Calculated properties

- Ni3Si (trinickel silicide) (space group Pm-3m), bismuth-for-silicon substitution: PBEsol on r2SCAN geometries (remark: not checked against measurements) solution energy of Bi relative to bulk Bi and bulk Si 3.35 eV
- single Mo impurity atom in densified SiO2 glass, q = +2, midgap Fermi level, mean over the most stable site in each supercell: DFT (r2SCAN) (remark: not checked against measurements; the glass is a bond-switching model) formation energy in the Mo-rich limit (bulk Mo reference) 4.63 eV, insertion energy relative to an isolated Mo atom -0.98 eV
- Ni_i in amorphous Zn2SiO4, q = +2, midgap Fermi level, mean over the most stable site in each supercell: r2SCAN+rVV10 on r2SCAN geometries (remark: not checked against measurements; a learned potential made the glass) formation energy in the Ni-rich limit (bulk Ni reference) -0.24 eV, insertion energy relative to an isolated Ni atom -5.09 eV
- AuAl2 (gold dialuminide) (space group Fm-3m), tantalum-for-aluminum substitution: PBEsol on r2SCAN geometries (remark: not checked against measurements) solution energy of Ta relative to bulk Ta and bulk Al 1.99 eV
- Pd_i in amorphous Ni55W45, initial guess: largest voids, structure relaxed, mean across sites: PBEsol on r2SCAN geometries (remark: not checked against measurements; a learned potential made the glass) formation energy in the Pd-rich limit (bulk Pd reference) -0.03 eV
- Ta2AlC (space group P63/mmc), silicon-for-tantalum substitution: DFT (r2SCAN) (remark: not checked against measurements) solution energy of Si relative to bulk Si and bulk Ta 3.86 eV
- Nb (space group Im-3m), interstitial Rh: optB86b-vdW on r2SCAN geometries (remark: not checked against measurements) Rh defect formation energy (reference: elemental bulk Rh) 2.22 eV
- CoSi2 (space group Fm-3m), Ca on Co's site: PBEsol on r2SCAN geometries (remark: not checked against measurements) solution energy of Ca relative to bulk Ca and bulk Co 5.04 eV
- Ir_i in amorphous Si4O5N2, q = +3, midgap Fermi level, mean over the most stable site in each supercell: DD-PBE0 on r2SCAN geometries (remark: not checked against measurements; a learned potential made the glass) insertion energy relative to an isolated Ir atom 2.20 eV
- Ta5N6 (space group P63/mcm), ruthenium interstitial defect: RPBE on r2SCAN geometries (remark: not checked against measurements) Ru defect formation energy (reference: elemental bulk Ru) 4.45 eV
- MoSi2 (moly disilicide) (space group I4/mmm), S trapped at a vacancy of Si, S with 5 Mo and 9 Si neighbors, including Si vacancy formation, chemical potentials from gaseous S2 for S and the pure element for Si: RPBE on rescaled r2SCAN geometries (remark: not checked against measurements; vacancy energies converge slowly with the cell's size in this crystal) solution energy without ZPE correction 1.26 eV, impurity solution energy after r2SCAN zero-point correction 1.29 eV
- normal-density amorphous SiO2 generated by bond switching, one HCl molecule, guest in the most stable position of one cell, its centre 3.1 Å from the nearest atom of the empty glass, nearest guest–host pair H–O at 1.89 Å: r2SCAN on r2SCAN+rVV10 geometries (remark: not checked against measurements; the glass is a bond-switching model) solution energy (relative to the free gas, negative if bound) -0.14 eV